First-principles data

Task: estimate the r²SCAN ΔSCF on r²SCAN+rVV10 geometries result for a surface Ta atom (bonded to 5 N, and to Cl of the adsorbate; 0.6 Å below the adsorbate-free surface's top heavy atom; one of 2 alike) beside intact adsorbed SiH2Cl2 on adsorbate-free cubic-phase TaN(100) with structural distortion (0.65 nm⁻² coverage) (remark: its lab check passed, but had no case like this; the thin slab distorts; the surface is metastable, as it has a lower form; the slab is probably too thin, so it may be 0.4 eV off; at best metastable, as a reacted form is lower).
Answer: core-level Ta 4f7/2 binding-energy shift (relative to the substrate's own line) -0.11 eV, initial-state part of the Ta 4f7/2 shift (relative to the substrate's own line) -0.21 eV and final-state (screening) part of the Ta 4f7/2 shift (relative to the substrate's own line) 0.10 eV

Q: What does HSE06 ΔSCF on r²SCAN+rVV10 geometries give for a Ta atom (bonded to 5 N, and to F of the surface) of intact adsorbed Ta(NMe2)5 on Si(100)-(2×1) with two F atoms per dimer, one at each end (0.85 nm⁻² coverage) (remark: not checked against measurements; at best metastable, as a reacted form is lower; less sure for a transition metal in a compound)?
A: The core-level Ta 4f7/2 binding-energy shift (relative to Ta bonded to 5 N in gaseous Ta(NMe2)5) is 1.47 eV.

Q: What does r²SCAN ΔSCF on r²SCAN+rVV10 geometries give for a Ta atom (bonded to 5 Cl, and to O of the surface) of intact adsorbed TaCl5 on bare MgO (100) substrate (0.71 nm⁻² coverage) (remark: not checked against measurements; a bond of the surface opens; less sure, as electrons probably drifted into a level that the hole pulls down; less sure for a transition metal in a compound)?
A: The core-level Ta 4f7/2 binding-energy shift (relative to Ta bonded to 5 Cl in gaseous TaCl5) is -2.57 eV and the final-state (screening) part of the Ta 4f7/2 shift (relative to Ta bonded to 5 Cl in gaseous TaCl5) is -1.26 eV.

Q: What does r²SCAN ΔSCF on r²SCAN+rVV10 geometries give for a Ta atom (in C8H24N4Ta; bonded to 4 N, and to 2 O of the surface) of the adsorbed product of the step O-H* + Ta(NMe2)5 → O-Ta(NMe2)4* + HNMe2 on a-Ta$_2$O$_5$ (4.7 OH/nm²) (0.79 nm⁻² coverage) (remark: its lab check passed, but had no case like this; one small patch, and a learned potential made the glass; the surface is metastable, as it has a lower form; the product may have lower forms; less sure for a transition metal in a compound)?
A: The core-level Ta 4f7/2 binding-energy shift (relative to the substrate's own line) is -1.72 eV, the initial-state part of the Ta 4f7/2 shift (relative to the substrate's own line) is -1.46 eV and the final-state (screening) part of the Ta 4f7/2 shift (relative to the substrate's own line) is -0.26 eV.